First-principles data

C15 Ir2Sc, compare: structure
functional: PBEsol against the same structure
PBEsol energy relative to the lower-energy structure in its trial report: 40 meV atom⁻¹

α-quartz GeO2 (P3121), compare: structure
functional: PBEsol against the same structure
PBEsol energy relative to the lower-energy structure in its trial report: 86 meV atom⁻¹

CuZnZr (Imma, no. 74), compare: structure
functional: PBEsol against the same structure
PBEsol energy relative to the lower-energy structure in its trial report: 53 meV atom⁻¹

TlBCl4 (P-1), compare: structure
functional: PBEsol against the same structure
PBEsol energy relative to the lower-energy structure in its trial report: 74 meV atom⁻¹

AlPO4 (Fddd), compare: structure
functional: PBEsol against the same structure
PBEsol energy relative to the lower-energy structure in its trial report: 7 meV atom⁻¹

S6ScTb3 (R3, no. 146), compare: structure
functional: PBEsol against the same structure
PBEsol energy relative to the lower-energy structure in its trial report: 88 meV atom⁻¹

rutile NbO2, compare: structure
functional: PBEsol against the same structure
PBEsol energy relative to the lower-energy structure in its trial report: 31 meV atom⁻¹

HLiO (P4/nmm, no. 129), compare: structure
functional: PBEsol against the same structure
PBEsol energy relative to the lower-energy structure in its trial report: 7 meV atom⁻¹

Ca2Si (Fm-3m), compare: structure
functional: PBEsol against the same structure
PBEsol energy relative to the lower-energy structure in its trial report: 34 meV atom⁻¹

LuO6SbSr2 (Fm-3m, no. 225), compare: structure
functional: PBEsol against the same structure
PBEsol energy relative to the lower-energy structure in its trial report: 45 meV atom⁻¹

F4InNa (I41/amd, no. 141), compare: structure
functional: PBEsol against the same structure
PBEsol energy relative to the lower-energy structure in its trial report: 11 meV atom⁻¹

Cu3Au-type Pt3Zr, compare: structure
functional: PBEsol against the same structure
PBEsol energy relative to the lower-energy structure in its trial report: 11 meV atom⁻¹